DFT results

Formula; Space group; System; Functional; Remark; Result
Cr₂Ti₂C₃N; No. 166; -; GGA-PBEsol; -; bulk modulus K 316 GPa
InTi₄GeN₂; No. 187; C dopant on a N site, 1 in 8; HSE06; doubtful: it includes the strain energy of another functional's geometry; ΔE_sub 1.14 eV
Al₃Co; No. 164; neutral Al vacancy defect (12-fold site), 36-atom cell; GGA-PBEsol; doubtful; total spin moment per cell 4.31 μB
Ag₃RbTe₂; No. 164; neutral H interstitial, 36-atom cell; DD-RSH-CAM; doubtful; computed largest energy gap near the Fermi level 1.615 eV
Si₄C₃Ge; No. 26; -; DD-r2SCANH; -; "computed largest energy gap near the Fermi level 1.436 eV; computed energy separation between the highest filled and lowest empty states 1.436 eV"
Ti; No. 191; -; GGA-PBEsol; -; mean density of states in a window of roughly ±0.4 eV centred on EF 1.150 states/eV per atom
cubic Y₂O₃; -; In dopant on an Y site (site 1 of 2), 1 in 16; r²SCAN; -; ΔE_sub 5.36 eV
Cu₃SrO₄; No. 123; neutral Ar interstitial, 32-atom cell, from the pure elements; BEEF-vdW; doubtful: it includes the strain energy of another functional's geometry; E_f 3.09 eV
Ba2SrO3; Fddd; Cl substituting for O (site 1 of 2), 1 in 12; LDA; doubtful: it includes the strain energy of another functional's geometry; ΔE_sub 2.20 eV
CoSmSb₂; No. 129; -; GGA-PBEsol; -; maximum local spin moment 5.548 μB
Mg5Ga4Al4; I4/m; (110) surface, 7.7 Å film; HSE06; doubtful: it includes the strain energy of another functional's geometry; surface energy 0.87 J m-2
RhCu2; P-3m1; Co substituting for Rh, 1 in 9; rev-vdW-DF2; doubtful: it includes the strain energy of another functional's geometry; ΔE_sub 0.14 eV
Si; No. 11; substitutional Ga (site 6 of 9), 1 in 36; GGA-PBEsol; -; ΔE_sub 0.74 eV
ordered Mg₀.₅Cd₀.₅S₀.₅Se₀.₅ (010) surface; No. 6; 18.7 Å film; mBEEF; doubtful: it includes the strain energy of another functional's geometry; surface energy 0.45 J m-2
Al₅Ni₄Ru; No. 12; -; HSE06; -; computed band gap 0.00 eV
ordered W₀.₂Mo₀.₈SSe; No. 8; sheet, 1 layer; optB88-vdW; doubtful; CBM depth below vacuum 4.23 eV